β-ZrF4(100) bearing one additional ZrF4 unit, reaction Zr* + 4 F* + 3 Ga(NMe2)3(g) → ZrF(NMe2)3(g) + 3 GaF(NMe2)2(g) at the added Zr atom (originally bonded to 6 F), surface area of 1.54 nm² per cell / r²SCAN+rVV10 (remark: this method missed its lab check on which materials etch) / overall reaction energy per atom removed: 3.38 eV
Sb-site-doped AlSb (F-43m) with 2.7×10²⁰ C atoms per cm³ (1.56% of that sublattice), neutral dopants in a periodic supercell, lattice constants fixed at the undoped r2SCAN+rVV10 values, without SOC / DFT (r2SCAN) (remark: the same calculation in HSE06 missed its lab check) / optical effective mass (undoped host with as many holes in rigid bands): 0.400 m_e / unscreened plasma energy (undoped host with as many holes in rigid bands): 0.960 eV
rutile SnO2 (P42/mnm), In on Sn's site next to interstitial H, charge +1, spin 1/2, about C1 symmetry, nucleus: Sn with 6 O at 2.01 to 2.18 Å, 2.18 Å from the atom with the most spin / hybrid DFT (HSE06) / net spin on the atom (in its Voronoi cell): -0.006 electrons / net s spin on the atom (in its PAW sphere): -0.003 electrons / net p spin on the atom (in its PAW sphere): -0.006 electrons / net d spin on the atom (in its PAW sphere): -0.003 electrons / net f spin on the atom (in its PAW sphere): 0.001 electrons
Zn(C2H5)2 adsorbed on Ru(0001) precovered with 1.3 hfac per nm², 1.59 nm² cell, hfac: hexafluoroacetylacetonate / optB88-vdW//rev-vdW-DF2 (remark: the same calculation in rev-vdW-DF2 missed its lab check on clean surfaces; an adsorbed state may be short-lived; it may split as it lands) / adsorption energy (negative if bound): -0.69 eV
single hydrogen atom at an oxygen vacancy site in amorphous In-Ga-Zn oxide, cation ratio In:Ga:Zn = 3:1:1, n = 21 electron-trap sites, EF = E_CBM / DFT (r2SCAN) (remark: a learned potential made the glass; not checked against measurements) / share of sites whose stable charge is +1: 100 %
amorphous InZnO_x (In/Zn = 2/1), O atom (bonded to 1 In and 2 Zn; 2.60 Å from the defect) at an O vacancy holding one H (charge -1; as H on metal; the missing O was bonded to 2 In and 2 Zn; nearest metals Zn at 1.8 Å, In at 1.8 Å, Zn at 2.3 Å, In at 2.3 Å and Zn at 3.3 Å) / DFT (r2SCAN) (remark: such values missed their lab check; a learned potential made the glass; the structure isn't a minimum in HSE06; it may ionize in a larger cell; metals trap two of the electrons, and in HSE06 such forms are almost never as stable as charge +1) / quadrupole coupling C_Q of ¹⁷O: 3.67 MHz / field-gradient asymmetry η: 0.80
Ag(111) (clean surface), ordered monolayer of the carboxylic acid C12H22O2 (R-COOH → RCOO* + ½ H2, R = undec-10-enyl), 4.63 molecules/nm², 1 per cell / rev-vdW-DF2 (remark: this kind of calculation missed its lab check; such changes were mostly too negative) / change in work function on coating: -0.15 eV
an extra Ni atom in amorphous Zn2SiO4, mean over cells' lowest sites / r²SCAN+rVV10 on r²SCAN geometries (remark: not checked against measurements; a learned potential made the glass; charge or spin leaves the guest in some cells) / transition level above valence band (+1/0): 2.32 eV